DFT results

* C5Si in P3m1: GW (G₀W₀@PBEsol) calculated min. direct gap 4.491 eV